{"compound": "Au3 Cu2 Ge1", "space_group": "P4/mmm", "system": "(110) facet, 6.6 Å film", "method": "HSE12+SOC", "DOS near E_F (about ±0.2 eV) [states/eV per atom]": 0.319}
{"compound": "C3 Nb4 V2", "space_group": "P31m", "system": "(10-10) facet, 18.2 Å film", "method": "HSE06", "DOS near E_F (about ±0.2 eV) [states/eV per atom]": 0.362}
{"compound": "ScPd2Cu", "space_group": "I4/mmm", "system": "(100) surface, 10.1 Å film", "method": "PBEsol", "DOS near E_F (about ±0.2 eV) [states/eV per atom]": 0.438}
{"compound": "Ru1 Ti2", "space_group": "I4/mmm", "system": "(100) facet, 7.6 Å film", "method": "r²SCAN", "DOS near E_F (about ±0.2 eV) [states/eV per atom]": 0.857}
{"compound": "Co1 Fe1 Ge2 Sc1", "space_group": "I-4m2", "system": "(100) facet, 7.7 Å film", "method": "HSE06", "DOS near E_F (about ±0.2 eV) [states/eV per atom]": 0.270, "spin polarization P close to the Fermi level [%]": 23.15, "largest on-site spin moment [μB]": 2.918}
{"compound": "Ga1 Si2 Y2", "system": "(100)-cut slab, about 8 Å thick (on the ordered crystal's own axes)", "method": "HSE06", "DOS near E_F (about ±0.2 eV) [states/eV per atom]": 0.381}
{"compound": "Au1 Nb1", "space_group": "Cmme", "system": "(100) facet, 3.6 Å film", "method": "HSE06", "DOS near E_F (about ±0.2 eV) [states/eV per atom]": 0.540}
{"compound": "Mg2 Pd2 Sc1", "space_group": "P-3m1", "system": "(10-11) facet, 12.7 Å film", "method": "r²SCAN", "DOS near E_F (about ±0.2 eV) [states/eV per atom]": 0.549}